hydroxylated alpha-phase Al2O3 (0001) with 15.3 × 10¹⁴ bridging OH groups per cm², C atom (in a molecule with no bond to the surface; bonded to 3 H and C) of intact adsorbed Pt(MeCp)Me3, θ = 0.73 nm⁻² / r²SCAN+rVV10 / shortest bond length C-H: 1.09 Å / longest bond length C-H: 1.10 Å / bond length C-C: 1.49 Å / height above the adsorbate-free surface's top heavy atom: 3.2 Å